Computed values

CH₃CH₂CHC on Al-terminated θ-CuAl₂(001) was studied in rev-vdW-DF2, where its net adsorbate charge (Bader partitioning of the electron density) equals -1.72 e, its work-function difference between the surface with and without the adsorbate, one adsorbate per 1.46 nm² equals -0.22 eV and its highest-frequency harmonic mode of the adsorbate equals 3012 cm^-1.

Within r²SCAN+rVV10, P(OEt)3 adsorbed on bare Cu(111) (coverage 0.67 per nm², intact) is found to have a Bader net charge on the adsorbed molecule or its fragments of 0.10 e and a work function change upon adsorption of -1.14 eV.